Calculated properties

r2SCAN + spin-orbit coupling predicts that LiRhP2O7 (P2_1, no. 4) has a spin splitting ΔEVB of 11 meV, an α (VB spin splitting) of 0.08 eV Å and an energy separation of the spin-split conduction bands of 12 meV.
r2SCAN predicts that MgPdPtZn (I-4m2, no. 119) has a L* (CIELAB colour) of 82, an a* (CIELAB colour) of 1, a CIE 1976 b* coordinate of 6 and a C*ab of 6.
r2SCAN+rVV10 predicts that NaYCl4 (P2/c, no. 13) has an electron band mass of 2.10 m_0.
r2SCAN gives La5Pd5Ag2 (C2/m, no. 12) a minimum Pd–Ag interatomic distance of 2.74 Å, a Pd–Pd nearest-neighbor distance of 2.76 Å and a minimum La–Pd interatomic distance of 2.97 Å.
r2SCAN gives La2Ni4AlSi (P-3m1, no. 164) a hyperbolic window width of 0.00 eV and an average imaginary part of the interband relative permittivity (800–2500 nm) of 27.
Experimentally, EuZnGeS4 (orthorhombic, Fdd2) has a band gap of 2.26 eV (single crystal). HSE06 predicts that EuZnGeS4 (Fddd, no. 70) has a calculated Eg (direct) of 0.80 eV.
r2SCAN gives BaNpO4(OH)·H2O (P-1, no. 2) a valence-band separation Ev1 − Ev2 of 0.07 eV.
r2SCAN gives SrAlSi (P63/mmc) an imaginary part of the dielectric constant due to interband transitions at 3 eV of 11 and an imaginary part of the dielectric constant due to interband transitions at 5 eV of 6.5.
r2SCAN+rVV10 gives TiNb2Se6 (C2/m) a resistivity × MFP, worst axis of 84.8 ×10⁻¹⁶ Ω m².
r2SCAN predicts that Sr2Au2Pb (Cmmm, no. 65) has an Au–Au nearest-neighbor distance of 2.81 Å, a minimum Au–Pb interatomic distance of 3.10 Å and a minimum Sr–Au interatomic distance of 3.22 Å.
r2SCAN+rVV10 gives Cs4AgAuBr2 (I4/mmm) a volume per atom of 48 Å^3/atom.
r2SCAN gives Ag2HfF6 (P4_2/mnm, no. 136) a formation enthalpy of -2.8 eV atom⁻¹.
r2SCAN gives Ba2Cu3F10 (C2/m, no. 12) a hole effective mass along the b axis of 0.96 m_0 and an a-axis hole effective mass of 2.8 m_0.
r2SCAN predicts that YZn2Ge (P4/mmm, no. 123) has a hyperbolic window width of 0.00 eV and an average imaginary part of the interband relative permittivity (800–2500 nm) of 27.
HSE06 gives Pd4Te3Se2 (C2/m, no. 12) a calculated band gap in the presence of spin-orbit coupling of 0.00 eV.
r2SCAN predicts that Ca2YSnN (P4/mmm, no. 123) has an electronic density of states at the Fermi level N(EF) of 0.033 per eV per atom.